DFT results

## Li3Sc3Ag3AlGa2 [Imm2]
MACE-MPA-0 (machine-learned potential) results
S-wave velocity of the polycrystalline material: 2.418 km/s
Debye temperature from elastic constants: 313.5 K

## Ge3Se5O [P1]
SevenNet-0 (machine-learned potential) results
S-wave velocity of the polycrystalline material: 1.646 km/s
Debye temperature from elastic constants: 183.1 K